Computed values

r²SCAN+rVV10 run on non-crystalline HfO2 carrying 6.7 OH per nm² of surface, surface O atom (bonded to S of the adsorbate; accepting an H bond from O; 0.9 Å above the adsorbate-free surface's top heavy atom) beside reacted SOCl2 (split into ClO2S (with O from the slab, on Hf) and Cl (on Hf)), adsorbed at a surface density of 0.84 × 10¹⁴ per cm² (remark: one small patch, and a learned potential made the glass; other products may be lower) finished: r(O_surf–S_ads) = 1.47 angstrom, H-to-acceptor distance in the hydrogen bond received from oxygen = 1.55 angstrom
r²SCAN+rVV10 run on dimerized Si(100) (2×1) with a monolayer of H, one on each dimer atom, O atom (in ClOS; bonded to S, and to Si of the surface) of reacted SOCl2 (split into ClOS (on Si) and Cl (on Si)), adsorbed at a surface density of 0.85 × 10¹⁴ per cm² (remark: other products may be lower) finished: d_O-S = 1.63 angstrom, O–Si bond length to the surface = 1.69 angstrom, height h above the top non-H atom of the adsorbate-free slab = 1.5 angstrom